Computed values

formula	system	theory	remark	minimum bond distance r_min(Si–Si) [angstrom]	upper end of the Si–Si bond-length range [angstrom]	d(Si–Si) to the adsorbate [angstrom]
Si(100)-(2×1), with one F on each dimer atom	surface Si atom (bonded to 3 Si, and to Si of the adsorbate; 1.5 Å below the adsorbate-free surface's top heavy atom) beside reacted Si2H6 (split into H4Si (with no bond to the surface) and FH2Si (with F from the slab, on Si)), coverage 0.85 per nm²	r²SCAN+rVV10	other products may be lower	2.36	2.41	2.35